Computed values

1. α-cristobalite SiO2(101) with 4.9 single silanols per nm², C atom (bonded to 2 H, C and Al; C-C 1.54 Å, C-Al 1.97 Å) of intact adsorbed AlEt2Cl, coverage 0.61 per nm²: r2SCAN ΔSCF on r2SCAN+rVV10 geometries (remark: not checked against measurements) core-level C 1s binding-energy shift (relative to C bonded to 2 H, C and Al in gaseous AlEt2Cl) -0.83 eV, initial-state part of the C 1s shift (relative to C bonded to 2 H, C and Al in gaseous AlEt2Cl) -0.14 eV, final-state (screening) part of the C 1s shift (relative to C bonded to 2 H, C and Al in gaseous AlEt2Cl) -0.69 eV